With HSE06+SOC, we obtain for an indium phosphide/Zn₀.₈₇₅Mg₀.₁₂₅S₀.₃₁₂₅Te₀.₆₈₇₅ heterostructure, coherently strained to (110)-oriented InP (remark: this method failed a lab check: barrier for electrons) an electron barrier from the first layer into the second of 0.579 eV.

With HSE06+SOC, we obtain for a zinc sulfide/ZnₓCd₁₋ₓS (x = 0.375) heterostructure, coherently strained to (001)-oriented ZnS₀.₅Se₀.₅ an electron barrier from the first layer into the second of -0.816 eV, a hole barrier from the first layer into the second of 0.0271 eV, a calculated first layer's gap of 3.18 eV and a calculated second layer's gap of 2.39 eV.

With HSE06+SOC, we obtain for a gallium antimonide/GaAs₁₋ₓSbₓ (x = 0.125) heterostructure, coherently strained to (110)-oriented GaAs₀.₄₃₇₅Sb₀.₅₆₂₅ an electron barrier from the first layer into the second of -0.711 eV, a hole barrier from the first layer into the second of 0.596 eV, a calculated first layer's gap of 0.443 eV and a calculated second layer's gap of 0.327 eV.

With HSE06+SOC, we obtain for an InₓGa₁₋ₓAs (x = 0.625)/In₀.₃₁₂₅Al₀.₁₈₇₅Ga₀.₅As heterostructure, coherently strained to (001)-oriented In₀.₃₇₅Al₀.₆₂₅As an electron barrier from the first layer into the second of 0.367 eV, a hole barrier from the first layer into the second of 0.172 eV, a calculated first layer's gap of 0.557 eV and a calculated second layer's gap of 1.10 eV.